crystal, space group, functional, remark, result
CsTcHBr6, P-1, r2SCAN+rVV10, -, mean Tc spin magnetic moment including the spin polarization it induces 3 Bohr magnetons
Ti5CoAs2, I4/mcm, r2SCAN, -, mean Co spin magnetic moment including the spin polarization it induces 1.77 Bohr magnetons
Na2Fe(CO3)(SO4), P2_1/m, r2SCAN+U, -, mean Fe spin magnetic moment including the spin polarization it induces 4 Bohr magnetons
MgMnPa2O8, C2, r2SCAN, -, mean Mn spin magnetic moment including the spin polarization it induces 3 Bohr magnetons
Ba2VF8, C2/m, r2SCAN+U, -, mean V spin magnetic moment including the spin polarization it induces 1 Bohr magnetons
ZnFeNpO6, P-31c, r2SCAN+U, -, mean Fe spin magnetic moment including the spin polarization it induces 5 Bohr magnetons
Na3Cu2SbO6, C2/m, r2SCAN+U, -, mean Cu spin magnetic moment including the spin polarization it induces 1 Bohr magnetons
strontium nickel tungstate, I4/m, r2SCAN+U, -, mean Ni spin magnetic moment including the spin polarization it induces 2 Bohr magnetons
NaPr2RuO6, P2_1/c, r2SCAN, -, mean Ru spin magnetic moment including the spin polarization it induces 3 Bohr magnetons
Cr2TaO6, P-31m, r2SCAN, -, mean Cr spin magnetic moment including the spin polarization it induces 2.5 Bohr magnetons
Li4CrO4, Cmcm, r2SCAN+U, -, mean Cr spin magnetic moment including the spin polarization it induces 2 Bohr magnetons
Sr2ScMoO6, C2/m, r2SCAN+U, -, mean Mo spin magnetic moment including the spin polarization it induces 1 Bohr magnetons
FeAl5, Pmma, r2SCAN, -, mean Fe spin magnetic moment including the spin polarization it induces 0.68 Bohr magnetons
TlNiCl3, P63/mmc, r2SCAN+U, -, mean Ni spin magnetic moment including the spin polarization it induces 2 Bohr magnetons
NaOsF6, Fm-3m, r2SCAN, -, mean Os spin magnetic moment including the spin polarization it induces 3 Bohr magnetons
Ba2CaSbO6, R-3, r2SCAN, -, mean O spin magnetic moment including the spin polarization it induces 0.17 Bohr magnetons
PtVO4, I4_1md, r2SCAN, -, mean V spin magnetic moment including the spin polarization it induces 1 Bohr magnetons
AcNiReO6, P312, r2SCAN+U, -, mean Ni spin magnetic moment including the spin polarization it induces 2 Bohr magnetons
RhPdPt4, Fddd, r2SCAN, -, mean Rh spin magnetic moment including the spin polarization it induces 0.92 Bohr magnetons; mean Pd spin magnetic moment including the spin polarization it induces 0.30 Bohr magnetons
Ni(H2PO2)2·6H2O, C2/c, r2SCAN+rVV10, -, mean Ni spin magnetic moment including the spin polarization it induces 2 Bohr magnetons
CuFe2InSe4, I-42m, r2SCAN, -, mean Fe spin magnetic moment including the spin polarization it induces 3.74 Bohr magnetons
Li4MnNbW2O12, P1, r2SCAN+U, -, mean Mn spin magnetic moment including the spin polarization it induces 4 Bohr magnetons
linarite (PbCu(SO4)(OH)2), -, r2SCAN+U+rVV10, -, mean Cu spin magnetic moment including the spin polarization it induces 1 Bohr magnetons
NaCo2(SeO4)2(OH)·H2O, Cm, r2SCAN+U, -, mean Co spin magnetic moment including the spin polarization it induces 3 Bohr magnetons
Fr2GdAgCl6, Fm-3m, r2SCAN+rVV10, -, mean Gd spin magnetic moment including the spin polarization it induces 7 Bohr magnetons
Zn2FeAl3O8, R-3m, r2SCAN+U, -, mean Fe spin magnetic moment including the spin polarization it induces 5 Bohr magnetons
TlCr(SO4)2, C2/m, r2SCAN+U, -, mean Cr spin magnetic moment including the spin polarization it induces 3 Bohr magnetons
NaBa3RuIrO9, P6_3mc, r2SCAN, -, mean Ru spin magnetic moment including the spin polarization it induces 2.66 Bohr magnetons; mean Ir spin magnetic moment including the spin polarization it induces 2.66 Bohr magnetons
V2RhGa, P4/mmm, r2SCAN, "With all its spins parallel, the crystal lies 33 meV per spin above this order in r2SCAN, which is far less than in the model. So its spins don't follow the model, and none of these values can be relied on", mean V spin magnetic moment including the spin polarization it induces 1.36 Bohr magnetons
RaVF6, C2/m, r2SCAN+U, -, mean V spin magnetic moment including the spin polarization it induces 1 Bohr magnetons
sodium manganese(III) oxide, Pmmn, r2SCAN, -, mean Mn spin magnetic moment including the spin polarization it induces 3.91 Bohr magnetons
Hf3Mn2Zn, P4/mmm, r2SCAN, -, mean Mn spin magnetic moment including the spin polarization it induces 1.84 Bohr magnetons